DFT results

ωB97M-V//ωB97X-D3(BJ) predicts that the gas-phase dissociation AlEtCl⁺ → AlEt + Cl⁺ (remark: not checked against measurements) has a 0 K dissociation energy of 9.83 eV.
r²SCAN predicts that an In atom (neighbours O at 2.09, 2.15, 2.18, 2.25 and 2.28 Å; nearest metal Zn at 2.80 Å; 2.13 Å from the defect) at an O vacancy (charge +1; the missing O was bonded to 1 In, 1 Ga and 2 Zn; nearest metals Ga at 1.9 Å, Zn at 1.9 Å, In at 2.1 Å, Zn at 2.4 Å and In at 3.3 Å) in amorphous InGaZnO_x (In/Ga/Zn molar ratio 1/1/2) (remark: a learned potential made the glass; it may ionize in a larger cell; this form is never the stable one in HSE06) has an atomic s spin population ρs in the PAW sphere of 0.007 electrons, a spin-up minus spin-down p occupancy of the atom's PAW sphere of 0.010 electrons and an atomic d spin population ρd within the PAW radius of 0.007 electrons.
r2SCAN+rVV10 on rescaled rev-vdW-DF2 geometries gives a single N dopant replacing a host atom 2.1 Å under the Ru(0001) surface (off-site relaxation of N) (remark: the same calculation in rev-vdW-DF2 missed its lab check on pure metals) a substitution energy of N for Ru (N referenced to gas-phase NH3 minus 3/2 H2, Ru to solid Ru) of 3.75 eV and an E_segr from a like site at 4.2 Å depth to this site (negative if exothermic) of -0.56 eV.
HISS gives interstitial Cl in amorphous In-Ga-Zn oxide (In:Ga:Zn = 2:1:2) (at a site where it rests at charge -1 as a chloride ion, with Cl bonded to Zn at 2.45 Å, In at 2.58 Å, Zn at 2.63 Å, In at 2.76 Å, Fermi level at the conduction band minimum, against ½Cl2) (remark: a learned potential made the glass; not checked against measurements; one site in one model) a defect formation energy, q = -1 of -0.90 eV.
r2SCAN ΔSCF gives a vacancy of Se next to interstitial H in 2H-WSe2 in P63/mmc (2H polytype, at the measured lattice, charge +1, atom: Se with 3 W at 2.51 to 2.53 Å, 4.2 Å from the defect) (remark: such values missed their lab check, which had only other elements) a Se 3d core-level shift relative to the perfect crystal of 0.47 eV, an initial-state contribution to the Se 3d core-level shift relative to the perfect crystal of 0.50 eV and a final-state contribution to the Se 3d core-level shift relative to the perfect crystal of -0.03 eV.
r2SCAN ΔSCF on r2SCAN+rVV10 geometries predicts that a Si atom (bonded to 2 N and 2 C) of gaseous bis(dimethylamino)dimethylsilane (SiMe2(NMe2)2) (in the isolated-molecule limit) has a Si 2p3/2 core ionization energy (vacuum-level reference, calibrated using one measured peak) of 105.94 eV, a Si 2p3/2 core-level shift with respect to Si bound to 4 H atoms in gaseous SiH4 of -1.16 eV, an initial-state component of the Si 2p3/2 binding energy shift with respect to Si coordinated by 4 H atoms in gaseous SiH4 of -0.50 eV and an electronic relaxation part of the silicon 2p3/2 XPS shift, referenced to Si attached to 4 H in SiH4 vapour of -0.66 eV.
r²SCAN predicts that an O atom (neighbours Ga at 1.80 Å (which has 4 O), Zn at 1.86 Å (4 O), In at 2.18 Å (6 O); 2.37 Å from the defect) at interstitial H (charge 0; as H on metal; nearest metals Zn at 1.9 Å, In at 2.7 Å, Ga at 2.9 Å, Ga at 3.2 Å and In at 3.2 Å) in InGaZnO4 in the amorphous state (remark: a learned potential made the glass; the structure isn't a minimum in HSE06; this form is never the stable one in HSE06) has a contact hyperfine parameter for O-17 of -40.0 MHz, a ¹⁷O hyperfine coupling Axx (smallest-magnitude principal value) of -15.7 MHz, an intermediate-magnitude ¹⁷O A-tensor principal component of -16.1 MHz and a ¹⁷O hyperfine principal value (largest in magnitude) of -88.2 MHz.
LC-ωPBE-D3(BJ)/SMD//B3LYP-D4 gives the HF-assisted Si-Ge hydrolysis step in aqueous etching of SiGe (modeled by the SiH2(GeH3)-GeH3 cluster) (3 additional explicit water molecules, 1 M etchant, direct pathway without adduct formation) (remark: this method missed its lab check; ωB97M-V's barriers for Ge and SiGe are far above those from measured etch rates) a Gibbs free energy of activation ΔG‡ at 25 °C for the greatest climb from the reactants or any previously reached minimum of 135.8 kJ mol⁻¹ and a decadic logarithm of the Eyring–Polanyi rate per bond in s⁻¹ at 25 °C with etchant at 1 mol dm⁻³ of -11.0.
DD-r2SCAN gives interstitial Au in diamond cubic Si in Fd-3m (net spin 1 μB at charge 0 and 0 μB at charge -1, in a metastable form at charge -1) (remark: one charge is never the lowest (negative U); such values missed their lab check) a vertical luminescence energy for conduction-band electron capture, initial defect charge 0 of 0.07 eV, an optical ionization energy (vertical) for electron detrapping from charge -1 of 0.08 eV, a vertical emission energy for radiative hole capture at charge state -1 of 1.06 eV and an E_opt (vertical), hole photoionization to the valence band from charge 0 of 1.08 eV.
PBE0-D3(BJ)//ωB97X-D3(BJ) gives the removal of CO from gaseous Mo(CO)2 to leave Mo(CO) (remark: not checked against measurements; a ground state's spin is unsure) a BDE(0 K) of 1.88 eV.
RPBE//r2SCAN+rVV10 gives the etch step *Al + *Cl → AlCl(g) (the Al is an adatom, and takes Cl from the terrace) on Al(111) with 0.9×10¹⁴ cm⁻² Cl adsorbed on the terrace (1.10 nm² surface cell) (remark: not checked against measurements) an overall reaction energy to the desorbed products of 0.56 eV, a reaction energy to the adsorbed products, before desorption of -0.06 eV, a desorption energy of the product molecule of 0.62 eV, a reaction energy with the product kept adsorbed in its lowest-energy geometry found of -0.58 eV and a desorption energy of the gaseous product from its lowest adsorbed form found of 1.14 eV.
r2SCAN+rVV10 gives the reaction Si-H + NH3 → Si-NH2 + H2 of one molecule with one Si-H bond in hydrogenated amorphous silicon carbon nitride (SiCN:H) with 21 at.% H (model composition Si46N32C26H28) (at one 1.48 Å bond picked as typical, with the attacked Si bonded to 1 H, 1 N and 2 C, and the leaving H to 1 Si, in the product) (remark: the glass is a bond-switching model) a Si–N distance (attacked atom to the molecule's N) of 1.69 Å.
HSE06 on r2SCAN+rVV10 geometries predicts that tetragonal (P42/nmc) ZrO2 with Mg on 3.12% of the cation sites and compensating vacancies on 1.56% of the O sites (clamped to the polar phase's (001) plane at -1% biaxial strain, in its own lowest orientation, one quasi-random Zr31MgO63 cell) (remark: not checked against measurements) has a ΔE_HOMO relative to the polar Pca2_1 film, aligned at the anions of -0.10 eV and a CBM relative to the polar Pca21 film's CBM, anion-aligned of 0.37 eV.
transition-state theory on rev-vdW-DF2//r2SCAN+rVV10 (no better than guessing on published processes) predicts that the initial uptake of tricarbonyl(trimethylenemethane)ruthenium after the inhibitor ethanol (100 Pa; a layer with a one-molecule gap in each cell wherever it stays) on bare Co(0001) surface relative to amorphous SiO2 with 4.1 OH nm⁻² (at 10 Pa precursor) (remark: this method missed its lab check on sticking probabilities; first steps on ideal surfaces, not a film's selectivity; one patch of a glass that a learned potential made; the limits are for a further step that takes 1 s or no time; the reference surface relaxed to a lower form; the slab has a lower form; this approach missed its lab check on selectivity; uptake on Co(0001) is rough) has a lower limit of log_10[R_uptake(Co(0001))/R_uptake(SiO2)] at 250 °C of -3.9, a lower limit of log_10[R_uptake(Co(0001))/R_uptake(SiO2)] at 350 °C of -3.3, an upper limit of log10(R_Co(0001)/R_SiO2) for uptake at 250 °C of -1.6 and an upper limit of log10(R_Co(0001)/R_SiO2) for uptake at 350 °C of 0.7.
r2SCAN+rVV10//rev-vdW-DF2 predicts that scission of surface-bound CHNH2 into surface-bound NH2 and CH on the Al/Ir termination of IrAl(110) (remark: not checked against measurements) has a ΔrE for separately adsorbed species of 0.18 eV.
ωB97M-V//ωB97X-D3(BJ) predicts that gaseous GeMe2(tBu) (name: (tert-butyl)dimethylgermanium) (remark: not checked against measurements) has a vertical ionization energy of 7.03 eV, an adiabatic ionisation potential (AIP) of 6.09 eV, a vertical electron affinity of 0.62 eV, an electron affinity (adiabatic) of 1.34 eV and a vertical detachment energy (VDE) of the anion of 1.82 eV.
HSE predicts that interstitial Cr in cubic BAs in F-43m has a nearest-neighbour Cr–B distance, charge state +2 of 2.15 Å, a nearest-neighbour Cr–B distance, charge state +1 of 2.16 Å and a nearest-neighbour Cr–B distance, charge state 0 of 2.06 Å.
scalar-relativistic r2SCAN gives an isolated neutral B–Ne atom pair (lowest-energy state found, separate α and β spatial orbitals) a ⟨S²⟩(R = 0.05 Å) of 3.75, a ⟨S²⟩(R = 0.07 Å) of 0.76, a ⟨S²⟩(R = 0.1 Å) of 0.77, a ⟨S²⟩(R = 0.125 Å) of 0.77, a ⟨S²⟩(R = 0.15 Å) of 3.75 and a ⟨S²⟩(R = 0.2 Å) of 3.75.
r²SCAN predicts that an O atom (bonded to 2 In and 2 Zn; 2.56 Å from the defect) at an O vacancy holding two H (charge +2; as one H on metal and a hydroxyl; the missing O was bonded to 4 In; nearest metals In at 1.9 Å, In at 2.2 Å, In at 2.3 Å, In at 2.3 Å and Zn at 3.5 Å) in a-In-Zn-O (cation ratio In:Zn = 1:1) (remark: not checked against measurements; a learned potential made the glass; without the cell's charged background, about 0.2 eV higher per unit of positive charge; with the core hole its sign may differ) has an O 1s XPS binding energy shift (initial-state approximation) referenced to the mean of all O sites in the defect-free film of 0.43 eV and an O 1s binding energy shift in the initial-state approximation, relative to the same atom without the defect of 0.30 eV.
PBEsol on r2SCAN+rVV10 geometries gives an isolated slab with 5 metal-atom layers built from bulk ferroelectric Pca21 HfO2 in the (111) orientation (polar axis along c, each face with 1 extra O in peroxide form per 45 Å² surface cell) (remark: not checked against measurements) a bulk energy of the parent phase with respect to monoclinic P21/c bulk of 60.0 meV per cation and a vacuum-level shift on going from the negatively to the positively polarised face of -2.30 eV.
PBE0-D3(BJ)/SMD//B3LYP-D4 gives the Si-N bond-breaking reaction in wet etching of silicon nitride by aqueous HF plus H3O⁺ (cluster model Si(NHSiH3)(NH2)2-NH2) (extra explicit H2O: 3, etchant: 1 mol/L, preassociated, mechanism: associative) (remark: this method missed its lab check; ωB97M-V's Si-N barriers are far below those from measured etch rates) a Gibbs free energy of activation ΔG‡ at 25 °C for the greatest climb from the reactants or any previously reached minimum of 35.6 kJ mol⁻¹ and a log10(k_Eyring/s⁻¹) per bond at 25 °C with 1 mol/L pre-associated etchant of 6.6.
HSE06 ΔSCF on r2SCAN+rVV10 geometries predicts that a surface Zn atom (bonded to 3 O, and to Cl of the adsorbate; 2.6 Å below the adsorbate-free surface's top heavy atom) beside reacted MoO2Cl2 (split into ClMoO2 (on F, O and Zn) and Cl (on Zn)) on fluorinated wurtzite ZnO(10-10), with 11.9 F per nm² (surface coverage 0.75 nm⁻²) (remark: its lab check passed, but had no case like this; the surface is metastable, as it has a lower form; other products may be lower) has a Zn 2p3/2 relative binding energy (substrate line set to zero) of 0.22 eV.
rev-vdW-DF2 predicts that the reaction CHOH* → COH* + H* on Ir(211) has a dTS(C-H), breaking bond of 1.28 Å, an imaginary frequency of the transition state (magnitude, rigid slab) of 202 cm-1, a Bader charge on the adsorbate in the transition state (net) of -0.09 e and an E_ZPE(TS) − E_ZPE(IS) of -0.09 eV.
optB88-vdW//rev-vdW-DF2 gives CHCHCHC/HfSi(210) (Si termination, lattice parameters b < c < a) (remark: the same calculation in rev-vdW-DF2 missed its lab check) a reaction energy of formation from gaseous CH4 and gaseous H2 of 4.08 eV.